Computed values

With r2SCAN+rVV10, we obtain for the etch step (*N)2SiF2 + HF(g) → (*N)SiF3 + *NH (HF breaking the Si-N back bond, with a neighbouring group of the surface as the proton's relay; once the site has reacted with 1 HF) on β-Si3N4(10-10) with 4.5 NH2 and 4.5 NH per nm² (1.32 nm² cell) (remark: not checked against measurements; other bonds change too) a reaction energy (from the separated reactants to the product, at the best site found) of -1.26 eV.

Calculations on Sb on Ta's site in TaSi2 (P6222) with PBEsol on r2SCAN geometries (remark: not checked against measurements) yield a solution energy (against bulk Sb and bulk Ta) of 5.73 eV.

With harmonic transition-state theory on r2SCAN+rVV10//rev-vdW-DF2, we obtain for the reaction Ru(acac)3* → Ru(CH3C(O)CHC(CH2)O)(acac)2* + H* on Al/Ru-terminated RuAl(110) (acac: acetylacetonate) (remark: the same calculation in rev-vdW-DF2 missed its lab check on barriers; the barrier may be far too high, as the path may not begin at the reactant's lowest pose; the slab's lower magnetic state isn't used) a log10 of the forward rate constant in s⁻¹ (200 °C) of 10.8, a log10 of the forward rate constant in s⁻¹ (300 °C) of 11.0, a log10 of the forward rate constant in s⁻¹ (400 °C) of 11.2, a log10 of the backward rate constant in s⁻¹ (300 °C, per site at unit coverages) of 4.8 and a log10 of the reaction probability per collision from the gas (300 °C) of 0.0.

With LAK + defect scattering theory, we obtain for a complex of a vanadium vacancy and interstitial C (Vac_V–C_i) in vanadium trialuminide (I4/mmm, no. 139) (Al3Ti-type structure) (remark: not checked against measurements; only the initial slope, as a whole at.% may add far less; may not be converged with the cell's size; probably only metastable against splitting into two defects) a residual resistivity in the dilute limit (averaged over directions) of 886 μΩ cm per at.%.

With r2SCAN on HSE06 geometries, we obtain for interstitial Ag (Ag_i) in α-alumina (R-3c, no. 167) (charge +2, spin 1/2, about Ci symmetry, nucleus: Al with 6 O at 1.80 to 2.10 Å, 2.87 Å from the atom with the most spin, mean of 2 alike) a quadrupole coupling eQVzz/h of ²⁷Al of -2.50 MHz and a net spin on the atom (in its Voronoi cell) of -0.003 electrons.

With r2SCAN+rVV10, we obtain for the band of the Si-O stretch of OH bonded to Si (mixed with the bend of OH bonded to Si; motion of the slab's own bonds; 5 modes per cell) at the reacting site before the step O-SiMe3* + SiCl4 → O-SiCl3* + SiMe3Cl (earlier: SiMe3(NMe2) binds at O-H and loses NMe2 as HNMe2) on α-cristobalite SiO2(101) surface with 4.9 single silanol groups per nm² (cell area 1.6 nm²) (remark: such values missed their lab check in r2SCAN+rVV10) a harmonic wavenumber of the band's lowest mode of 894 cm-1 and a harmonic wavenumber of the band's highest mode of 976 cm-1.

Calculations on rhodium (100) surface, bare before adsorption, with 13.9 × 10¹⁴ N atoms/cm² adsorbed (1.15 nm² surface cell) with rev-vdW-DF2//r2SCAN+rVV10 (remark: a rebuilt layer, which a real surface needn't reach; r2SCAN+rVV10 missed its lab check on level shifts; r2SCAN+rVV10's magnetism here may be an artefact) yield a work function of 5.62 eV and a change in work function from the unmodified surface of 0.24 eV.

Calculations on an O atom (bonded to 2 Ga and 1 Zn at 1.82 to 2.06 Å) (the higher in coupling of 2 such) in amorphous Ga-Zn oxide (Ga:Zn = 5:1) (defect-free, quenched sample 4) with LAK on r2SCAN geometries (remark: such values missed their lab check; a learned potential made the glass) yield a quadrupole coupling C_Q of ¹⁷O of 4.19 MHz.

Calculations on the band of the antisymmetric Si-Cl stretch of Cl bonded to Si (2 modes per cell) at the reacting site after the step SiHCl3(g) → SiCl3* + H* (at the two atoms of one dimer (bare Si and bare Ge)) on clean Si(001)-2×1 (2.4 nm² cell) with rev-vdW-DF2 (remark: the product may have lower forms) yield a harmonic wavenumber (intensity-weighted mean) of 540 cm-1.

With DFT-r2SCAN, we obtain for an O atom (bonded to 4 Zn; 3.16 Å from the defect) at an O vacancy holding one H (charge +1; as H on metal; the missing O was bonded to 5 Zn; nearest metals Zn at 2.1 Å, Zn at 2.1 Å, Zn at 2.4 Å, Zn at 2.4 Å and Zn at 2.8 Å) in amorphous oxide of Ga and Zn in the atomic ratio 1:5 (remark: such values missed their lab check; a learned potential made the glass) a quadrupole coupling C_Q of ¹⁷O of -1.54 MHz and a field-gradient asymmetry η of 0.26.

Calculations on the sublimation Dy2(C7H11O4)6(s) → Dy2(C7H11O4)6(g) (C7H11O4 has SMILES CCOC(=O)C=C([O-])OCC) (molecular solid, space group: P-1, formula units per primitive cell: 2) with r2SCAN-D4//rev-vdW-DF2 (remark: the same calculation in rev-vdW-DF2 missed its lab check on differences between like compounds; a free molecule wasn't fully relaxed) yield a static sublimation energy (no vibrations) of 226.9 kJ/mol, a sublimation enthalpy at 298 K (estimated as the static energy minus 2RT) of 222.0 kJ/mol and a D4 dispersion part of the static sublimation energy of 141.5 kJ/mol.

With DD-RSH-CAM, we obtain for Rh on the Mo site (RhMo) in 2H-molybdenum disulfide (remark: less sure for a partly filled d or f shell) a transition level below conduction band (0/-1) of 0.70 eV.

Calculations on an ordered monolayer of the phosphonic acid C10H6F17O3P (R-PO(OH)2 → RPO3H* + ½ H2, R = 1H,1H,2H,2H-perfluorodecyl) on (0001) face of bare ruthenium (2.65 molecules/nm², 1 per cell) with r2SCAN+rVV10 on rev-vdW-DF2 geometries (remark: not checked against measurements) yield a reaction energy per molecule (from the uncoated surface and the gas, negative if favourable) of -2.84 eV and a work function of the uncoated surface of 5.18 eV.

With DFT-r2SCAN, we obtain for Mn-doped SnO2 (P42/mnm, 4.17% of Sn sites substituted, 1.1×10²¹ cm⁻³) (periodic neutral impurities, r2SCAN lattice of the undoped host, spin-orbit coupling neglected) (remark: not checked against measurements; one dopant per cell can't show mixed charge states) a number of free carriers per dopant in the host's bands of 0.00.

Calculations on an O atom (bonded to 1 In, 1 Ga and 1 Zn; 3.06 Å from the defect) at an O vacancy (charge 0; the missing O was bonded to 2 In, 1 Ga and 1 Zn; nearest metals In at 1.9 Å, Ga at 2.2 Å, Zn at 2.4 Å, In at 2.8 Å and Ga at 3.5 Å) in amorphous 2:3:1 indium-gallium-zinc oxide with HSE06 on r2SCAN geometries (remark: such values missed their lab check; a learned potential made the glass) yield a quadrupole coupling C_Q of ¹⁷O of 4.66 MHz.

With PBEsol ΔSCF on r2SCAN+rVV10 geometries, we obtain for a Hf atom (bonded to 4 Cl, and to 2 O of the surface) of intact adsorbed HfCl4 on bare, unpassivated (001) surface of the monoclinic polymorph of HfO2 (areal coverage of 0.95 per square nanometer) (remark: not checked against measurements; the surface is metastable, as it has a lower form; partly dissociated, with a bond stretched by over 18%; a bond of the surface opens; less sure for a transition metal in a compound) a core-level Hf 4f7/2 binding-energy shift (relative to Hf bonded to 4 Cl in gaseous HfCl4) of -1.87 eV.

With RPBE on rescaled r2SCAN geometries, we obtain for a free-standing (010) slab, 0.62 nm thick, of titanium disilicide (Fddd, no. 70) (shortest axis: a, longest axis: c, atomic layers: 9, termination: Si on both faces (cut 0.72 Å above the next Ti layer), top-face adsorbate: ordered N, coverage: 4.9 atoms/nm², temperature: 300 K, transport direction: [10-1]) (remark: not checked against measurements; partly reconstructed from the ideal cut) a ballistic conductance per width of 2.69 G₀/nm, a ballistic conductance per cross-sectional area of 0.334 ×10¹⁵ S/m², a ratio to the bulk's ballistic conductance per area of 0.580, a ratio to the bulk's conductivity (at the same constant relaxation time) of 0.225 and a ratio to the clean film's ballistic conductance (along the same crystal direction) of 0.738.

With DFT-r2SCAN, we obtain for a complex of the F self-interstitial and a Ca vacancy (F_i–V_Ca) in fluorite calcium fluoride (lowest-energy configuration for each charge state) (remark: the supercell may bias an open shell's anisotropy; not checked against measurements) a slope of the formation energy with tensile biaxial strain in the (001) plane (charge -2, Fermi level at the valence band top) of -165 meV/%, a slope of the formation energy with tensile strain under uniaxial stress along [110] (charge -2, Fermi level at the valence band top, minimum over orientations) of -63 meV/% and a slope of the formation energy with tensile strain under uniaxial stress along [110] (charge -2, Fermi level at the valence band top, maximum over orientations) of -24 meV/%.

With r2SCAN+rVV10, we obtain for one CO molecule in amorphous As2Se3 network (static structure, most stable location in one simulation box, center-to-nearest-atom distance in undisturbed glass: 3.2 Å, shortest contact: O···As 3.23 Å) (remark: a learned potential made the glass) a harmonic wavenumber of the guest with the glass held still (highest mode) of 2130 cm-1, a harmonic wavenumber of the guest with the glass held still (2nd highest mode) of 150 cm-1, a harmonic wavenumber of the guest with the glass held still (3rd highest mode) of 120 cm-1, a harmonic wavenumber of the guest with the glass held still (4th highest mode) of 80 cm-1, a harmonic wavenumber of the guest with the glass held still (5th highest mode) of 70 cm-1 and a harmonic wavenumber of the guest with the glass held still (6th highest mode) of 40 cm-1.

Calculations on the reaction AlCl3(g) → AlCl2* + Cl* (dissociative adsorption; AlCl2 goes to the N atom and Cl to the Al atom) at two top atoms that face each other across a trough (bare Al and bare N) on clean (10-10)-oriented AlN surface (1.23 nm² supercell) with HSE06-D3(BJ)//r2SCAN+rVV10 (remark: its k-points omit Γ, so the gap may be too wide) yield a theoretical gap of the thin slab with its surface states (before the step) of 4.17 eV, a highest occupied level of the slab (before the step, relative to vacuum) of -6.33 eV, a lowest unoccupied level of the slab (before the step, relative to vacuum) of -2.16 eV, a theoretical gap of the thin slab with its surface states (at the transition state) of 3.79 eV and a theoretical gap of the thin slab with its surface states (with the products adsorbed) of 3.79 eV.

Calculations on a complex of Mn on the Ga site and As on the N site (MnGa–AsN) in hexagonal gallium nitride (lowest-energy configuration for each charge state) with DFT-HSE06 (remark: not checked against measurements) yield a transition level above valence band (0/-1) of 2.52 eV, a pressure coefficient of the transition level's height above the valence band (0/-1) of 21 meV/GPa and a pressure coefficient of the transition level's depth below the conduction band (0/-1) of 17 meV/GPa.

Calculations on a Ga atom (bonded to 4 O; to 5 O without the defect; 2.67 Å from the defect) at interstitial H (charge -1; as a hydroxyl; nearest metals Ga at 2.4 Å, In at 2.5 Å, Ga at 2.7 Å, Zn at 2.7 Å and In at 2.7 Å) in amorphous 2:1:1 indium-gallium-zinc oxide with DFT-r2SCAN (remark: not checked against measurements; a learned potential made the glass; metals trap two of the electrons, and in HSE06 such forms are almost never as stable as charge +1; includes a lasting rearrangement of the glass; without the cell's charged background, about 0.2 eV higher per unit of positive charge; with the core hole its sign may differ) yield an initial-state Ga 1s binding-energy shift (relative to its element's mean in the defect-free film) of 0.18 eV and an initial-state Ga 1s binding-energy shift (relative to the same atom without the defect) of 0.08 eV.

With DFT-r2SCAN, we obtain for fcc Cu symmetric tilt Σ5 (310)/[001] GB with Y solute (one solute per 0.81 nm² of boundary area) (remark: not checked against measurements) a free-surface segregation energy from a substitutional site in bulk Cu (negative if bound) (solute left where the cleavage finds it) of -1.99 eV.

With PBEsol on rescaled r2SCAN geometries, we obtain for a freestanding [001]-oriented nanowire, 0.43 nm in diameter, of titanium trialuminide (I4/mmm, no. 139) (tI8 D0₂₂ lattice, 8 atoms per period along the axis, as Al6Ti2) (remark: this method missed its lab check on elements' work functions; partly reconstructed from the ideal cut) a work function of 3.69 eV.